DFT results

When the insertion WOF4(g) + SiF2(g) → WO(SiF3)F3(g) is calculated with ωB97X-D3(BJ), the ΔS‡(298 K, 1 bar) relative to separated reactants on the singlet surface is -162.9 J/(mol K) and the ΔE_ZPE (singlet TS minus separated reactants) is 3.4 kJ/mol. When the gas-phase protolytic release of MeCpH from MeCpPtMe3 by CH3SH, leaving Pt(CH3S)(CH3)3 (MeCpH: 1-methylcyclopentadiene) is calculated with ωB97X-D3(BJ), the ΔS‡(298 K, 1 bar) relative to separated reactants on the singlet surface is -182.6 J/(mol K) and the ΔE_ZPE (singlet TS minus separated reactants) is -2.2 kJ/mol. When the gas-phase ligand exchange SiH(N(CH3)2)3 + Zn(C2H5)2 → Si(CH2CH3)(N(CH3)2)3 + ZnH(C2H5) is calculated with ωB97X-D3(BJ), the ΔS‡(298 K, 1 bar) relative to separated reactants on the singlet surface is -226.4 J/(mol K) and the ΔE_ZPE (singlet TS minus separated reactants) is 9.2 kJ/mol.